## one adsorbed Ir atom at an A-type step (square microfacet) of Ir(111) with an alternating Ir–Ni step edge
DFT (PBEsol) results
remark: the same calculation in r2SCAN+rVV10 missed its lab check on barriers; the adatom is metastable, as it's lower once it enters or rearranges the surface; the added element's arrangement is assumed
barrier for descending the step by exchange, from its upper edge: 0.306 eV
Ehrlich-Schwoebel barrier by exchange (descent saddle less terrace saddle): -0.304 eV